DFT results

At the CCSD(T)//ωB97X-D3(BJ) level, the gas-phase dissociative electron attachment e⁻ + SH(NEt2) → SH + NEt2⁻ (remark: not checked against measurements) shows a reaction threshold energy from thermochemistry at 0 K of 1.77 eV.
According to rev-vdW-DF2 on r²SCAN+rVV10 geometries, one N2 molecule in amorphous SiO2 of ordinary density, built by bond switching (at one cell's bottleneck, in a ring of 8 Si and 8 O atoms, centred 2.03 Å from the nearest atom of the undisturbed glass, closest contact N to O 2.52 Å) (remark: the same calculation in r2SCAN+rVV10 missed its lab check on average over such films; the glass is a bond-switching model; the top is approximate, as no saddle converged) has a permeation activation energy EP (maximum along the most favorable pathway through the glass, measured from the free gas) of 1.06 eV and a bottleneck energy of the easiest diffusion path through the glass, relative to the most stable site of 1.31 eV.
According to DFT-PBEsol, polar orthorhombic (Pca21) ZrO2 with Y on 6.25% of the cation sites, compensating vacancies on 1.56% of the O sites and uncompensated vacancies on 1.56% of the O sites (stress-free, one quasi-random Zr30Y2O62 cell, single domain, axis 1 the long one and 3 along the polarization as counted from fluorite) (remark: not checked against measurements) has a piezoelectric charge constant d33 of -3.2 pm/V, a piezoelectric charge constant d31 of 0.3 pm/V, a piezoelectric charge constant d32 of -3.1 pm/V, a piezoelectric charge constant d15 of -1.3 pm/V, a piezoelectric charge constant d24 of 11.1 pm/V and an effective d33,f of a film clamped by its substrate, along c of -4.23 pm/V.
According to r²SCAN+rVV10 on rescaled rev-vdW-DF2 geometries, substitutional Ge on one Si site 1.4 Å below the Si-terminated NiSi2(111) surface (remark: the same calculation in rev-vdW-DF2 missed its lab check on pure metals) has a Ge-for-Si substitution energy vs. solid germanium and silicon of 0.63 eV and an energy change on moving the impurity to this site from an equivalent site 4.6 Å below the surface of 0.10 eV.
According to r²SCAN + a Boltzmann size-effect model, TiNi2Cu in Pmmn ((110) top surface, in-plane current perpendicular to [001], single crystal, fully diffuse surfaces, setting with a < b) (remark: not checked against measurements; its bulk resistivity comes from a calculation that missed its lab check) has a thin-film resistivity at 295 K and 5 nm thickness of 20.2 uOhm cm, a thin-film resistivity at 295 K and 10 nm thickness of 15.9 uOhm cm and a thin-film resistivity at 295 K and 20 nm thickness of 13.7 uOhm cm.
According to DFT-r2SCAN, a Ga atom (neighbours O at 1.82, 1.87, 1.92 and 1.98 Å; nearest metal Ga at 2.84 Å; 1.67 Å from the defect) at an O vacancy (charge +1; the missing O was bonded to 3 Ga; nearest metals Ga at 1.7 Å, Ga at 1.7 Å, Ga at 1.9 Å, Ga at 3.2 Å and Zn at 3.3 Å) in amorphous ternary oxide containing gallium and zinc in a mole ratio of 5 to 1 (remark: a learned potential made the glass; this form is never the stable one in HSE06) has a s contribution to the local spin moment in the PAW sphere of 0.031 electrons, a p-orbital spin population in the atom's PAW sphere of 0.030 electrons and a d contribution to the atomic spin moment inside the PAW sphere of 0.013 electrons.
At the RPBE + harmonic transition-state theory on rescaled r²SCAN geometries and vibrations level, migration of the He interstitial in Ir in Fm-3m (in a 1 bar helium atmosphere, treated as a dilute solid solution with no compound phases) (remark: not checked against measurements) shows a log10 permeability in atoms/(m·s) at 100 °C of -75.6, a log10 permeability in atoms/(m·s) at 400 °C of -34.6 and a log10 permeability in atoms/(m·s) at 800 °C of -15.7.
According to LC-ωPBE-D3(BJ)/SMD//B3LYP-D4, the reaction Si(OH)3-SiH3 + OH⁻ (Si-Si cleavage, aqueous, Si cluster model) (microsolvated by 2 extra waters, 1 mol/L etchant, associative route) (remark: this method missed its lab check) has a free energy of the pre-reaction complex with respect to the isolated reactants at 25 °C of -21.1 kJ/mol, a Gibbs free energy of the first transition state (Si-O bond formation and H transfer) relative to the separated reactants at 25 °C of 27.0 kJ/mol, a ΔG for forming the first intermediate, an adduct, from the separate reactants at 25 °C of 9.0 kJ/mol, a ΔG‡ of TS2 (Si–Si scission, 25 °C) measured from the separated reactants of 20.4 kJ/mol, a free energy of intermediate 2, with the bond cleaved and a new group on the centre, relative to the isolated reactants at 25 °C of -11.3 kJ/mol and a ΔG‡ for H transfer via TS3 measured from the separated reactants at 25 °C of -11.4 kJ/mol.
At the rev-vdW-DF2 level, dissociation of surface-bound cyclo[CH2CH2CH2CH2CHCH] into cyclo[CH2CH2CH2CHCHCH]* and H* on RuAl(100) terminated by Al (remark: not checked against measurements) shows a ΔE of reaction with adsorbates at infinite separation of -0.08 eV.
At the DFT-r2SCAN level, V_O–H_i in cubic Y2O3 in Ia-3 (defect charge of -1) (remark: such values missed their lab check, which had only other elements) shows an initial-state Y 3d core-level binding energy shift relative to the pristine crystal for an atom 4.1 Å from the defect center (higher value of 2 inequivalent site types at that distance) of -0.23 eV, an initial-state Y 3d core-level shift ΔEB with respect to the perfect crystal for the atom at 4.2 Å from the defect centre of -0.08 eV, an initial-state Y 3d core-level shift ΔEB with respect to the perfect crystal for the atom at 5.4 Å from the defect centre of -0.33 eV and an initial-state Y 3d core-level shift ΔEB with respect to the perfect crystal for the atom at 5.5 Å from the defect centre of -0.31 eV.
At the DFT-r2SCAN level, aluminum solute at the Σ11[1-10](332) symmetrical tilt grain boundary in face-centered cubic copper (Cu-site substitution, d = 0.7 Å from the GB plane, GB area per solute 1.20 nm²) (remark: this method missed its lab check) shows an E_seg relative to a substitutional site in bulk Cu (negative if bound) of -0.03 eV.
At the HISS level, interstitial Mg in diamond cubic Si in Fd-3m (net spin 0 μB at charge +2 and 1 μB at charge +1) (remark: depends on the cell's size; this method missed its lab check) shows a (+2/+1) charge transition level above the VBM of 1.16 eV and a (+2/+1) charge transition level below the CBM of 0.26 eV. In experiments on Si (Fd-3m), the defect level below the conduction band is 0.11 eV (for Mg, interstitial Mg, double donor, first donor level, absorption and ESR) and the defect level below the conduction band is 107.5 meV, or 0.1075 eV (for Mg, double donor, interstitial, neutral Mg0).
At the DFT-HSE06 level, monoclinic Hf0.5Zr0.5O2, space group P21/c, with La on 12.5% and Ta on 12.5% of cation sites (cell and ions relaxed to zero stress, single Hf12Zr12La4Ta4O64 SQS cell) shows a mean strain-clamped static permittivity, electronic plus ionic of 23.2, a minimum principal value of the static relative permittivity tensor at fixed strain of 17.5, a median principal value of the static relative permittivity tensor, constant strain of 22.5 and a maximum principal static dielectric constant, strain-clamped of 29.6.
According to HISS + transition-state theory with a kT/h prefactor, a Si-centred dangling bond with mixed Si₂O back-bonding near SiO2 on Si-strained Si0.75Ge0.25(001) (0.7 Å into the Si0.75Ge0.25 from interface 2, total charge 0, reaction: Si-H + H′2 → Si-H′ + HH′) (remark: one path at one site in one model; the same calculation in HSE06 missed its lab check) has a log10 of the ZPE-corrected forward rate constant in s⁻¹ at 125 °C of -7.2 and a log10 of the ZPE-corrected forward rate constant in s⁻¹ at 400 °C of 1.3.
According to rev-vdW-DF2, the bond scission of adsorbed CF3C(O)O that gives CF3CO* and O* on ruthenium (0001) has a C-O bond length in the transition state (breaking bond) of 1.67 Å, a magnitude of the imaginary vibrational wavenumber at the saddle point, slab kept rigid of 368 1/cm, a q_Bader(ads) at the TS of -1.12 e and a ΔZPE‡ (forward) of -0.08 eV.
At the LAK + a Boltzmann-Landauer line model level, a polycrystalline fcc Al interconnect line with no liner (trench twice as deep as wide, 295 K, diffuse walls, grains as long as the conductor is wide) (remark: not checked against measurements; some of the line model's inputs missed their lab checks) shows a resistance per unit length for a 8 nm wide trench of 947 Ω/μm, a resistance per unit length for a 10 nm wide trench of 507 Ω/μm, a resistance per unit length for a 15 nm wide trench of 166 Ω/μm, a resistance per unit length for a 20 nm wide trench of 76.7 Ω/μm and a resistance per unit length for a 50 nm wide trench of 7.43 Ω/μm.
At the DD-PBE0 level, a-In-Zn-O (In:Zn = 1:5) containing an O_i defect (site hosting a peroxo group at defect charge 0, one O having Zn and In neighbors at 2.05 and 2.39 Å respectively, its partner two Zn at 2.03 and 2.22 Å) (remark: a learned potential made the glass; not checked against measurements, and a related check on crystals missed; a single hole may be bound too weakly; one site in one model) shows an effective correlation energy U_eff of -1.08 eV.
At the harmonic transition-state theory on RPBE//rev-vdW-DF2 level, the reaction CH3CH(CH3)O* → CH3C(CH3)O* + H* on Al-terminated Al3Ti(110) shows a log10 of the forward rate coefficient in s⁻¹ at 200 °C of -2.9, a log10 of the forward rate coefficient in s⁻¹ at 300 °C of 0.0, a log10 of the forward rate coefficient in s⁻¹ at 400 °C of 2.0 and a log10 kb (s⁻¹ per site, unit coverages) at 300 °C of 11.2.
At the HSE06 on r²SCAN geometries level, an O atom (bonded to 5 In at 2.23 to 2.43 Å) in amorphous In-Zn oxide (In:Zn = 2:1) (defect-free, quenched sample 2) (remark: such values missed their lab check; a learned potential made the glass) shows a NQCC C_Q for ¹⁷O of 3.07 MHz.
At the PBE0-D3(BJ)//ωB97X-D3(BJ) level, the pre-reaction complex of the gas-phase protolysis IrCl(CO)3 + N2H4 → Ir(NH2NH)(CO)3 + HCl (singlet state) (remark: not checked against measurements) shows a H(298 K) − ΣH(free reactants, 298 K) of -34.2 kJ/mol.
At the DFT-HSE06 level, MgAl2 in I41/amd (r2SCAN lattice parameters and atomic positions) shows a ⟨vF⟩ of 13.3 ×10⁵ m/s.
According to ωB97X-V, the gas-phase reaction between RuOF4 and H2 yielding the addition product RuH(OH)F4 (remark: spin-contaminated; a species has a lower, rearranged form) has an interatomic distance across the former H–H bond in the product of 4.30 Å, a Mayer bond order of the broken H–H bond in the product of 0.00, a Ru-H distance in the product (new bond) of 1.55 Å, a Mayer bond index for the Ru-H bond formed in the product of 0.91, a H-O distance in the product (new bond) of 0.99 Å and a Mayer bond index for the H-O bond formed in the product of 0.95.
At the LAK on r²SCAN geometries level, an In atom (bonded to 5 O at 2.02 to 2.18 Å) in amorphous InGaZnO4 (cooled at 3 K/ps) (defect-free, quenched sample 8) (remark: such values missed their lab check, which had only other elements; a learned potential made the glass) shows a nuclear quadrupole interaction constant C_Q(¹¹⁵In) of 346 MHz.
According to ωB97M-V/C-PCM//B3LYP-D4, the wet chemical oxidation of the Al-Sb bond in AlSb (cluster model Al(OH)2(H2O)-SbH2) by aqueous H2O2 (3 additional explicit water molecules, 1 M etchant, stepwise oxidation) (remark: this method missed its lab check; includes the metal's uptake of water; the metal may hold too few waters) has a ΔG of the product complex vs. separated reactants (25 °C) of -424.3 kJ/mol.
According to transition-state theory on rev-vdW-DF2//r²SCAN+rVV10, the reaction Mo(C6H6)2 → C12H11Mo* + H* (by C-H scission, with the H going to the surface's N) on clean TiN (100) facet (in-plane cell area 1.16 nm², pressure of the gas 10 Pa) (remark: this method missed its lab check on sticking probabilities; a structure isn't fully relaxed; the product can fall back, so it assumes a further step that takes 1 s; with estimated vibrations) has a log10 of the net rate per site in s⁻¹ at 150 °C, ignoring competing reactions of -16.0, a log10 of the net rate per site in s⁻¹ at 250 °C, ignoring competing reactions of -15.5, a log10 of the net rate per site in s⁻¹ at 350 °C, ignoring competing reactions of -15.1 and a log10 of the net rate per site in s⁻¹ at 450 °C, ignoring competing reactions of -14.8.
At the ωB97M-V/SMD//B3LYP-D4 level, the second intermediate in the aqueous cleavage of the Si-Ge bond of SiH2(GeH3)-GeH3 (a cluster model of SiGe) by F⁻ (3 further explicit waters, etchant at 1 mol/L, associative path; at this point: with the bond broken and a new group on the center) shows a Si–Ge(leaving group) Wiberg bond index of 0.07, an IAO partial charge of the central Si of 0.86 e, a partial charge on the leaving germanium from intrinsic atomic orbital analysis of -0.32 e and a Wiberg bond order of the new Si–F bond of 0.53.
According to scalar-relativistic Hartree-Fock, an isolated pair of neutral S and Cr atoms (lowest electronic state found, head-on collision, by centre-of-mass energy) (remark: not checked against measurements) has a r_min(E = 1000 eV) of 0.4643 Å and a r_min(E = 3000 eV) of 0.3052 Å.
According to B2GP-PLYP-D3(BJ)//ωB97X-D3(BJ), the gas-phase dissociation SiMe2(vinyl) → SiMe2 + C2H3 (remark: not checked against measurements) has a dissociation energy at 0 K of 3.16 eV.
At the PBEsol on rescaled r²SCAN geometries level, a free-standing 1.91 nm thick (111) film of Au in Fm-3m (8 atomic layers) (remark: this method missed its lab check on elements' work functions) shows a WF of 5.29 eV.
At the RPBE on r²SCAN geometries level, Al substituting for Ta in amorphous Ta50Si20N30 (averaged over sites) (remark: not checked against measurements; a learned potential made the glass) shows an E_sub (vs. bulk Al and bulk Ta) of 0.78 eV.
According to r²SCAN+rVV10//rev-vdW-DF2, the bond scission of adsorbed CH2CH that gives C2H2* and H* on rhodium (111) (remark: not checked against measurements; the slab's lower magnetic state isn't used) has a ΔE of reaction with adsorbates at infinite separation of -0.46 eV.
At the DFT-PBEsol level, the band of the bend of OH bonded to two Al (the 3rd highest in wavenumber of 3 such; 2 modes per cell) at the reacting site before the step O-H* + MoF6 → O-MoF5* + HF on hydroxylated alpha-Al2O3 (0001) carrying 15.3 × 10¹⁴ bridging OH/cm² (1.4 nm² supercell) (remark: such values missed their lab check in r2SCAN+rVV10; less sure, as it couples to atoms that were held) shows a harmonic vibrational frequency (intensity-weighted average) of 737 1/cm.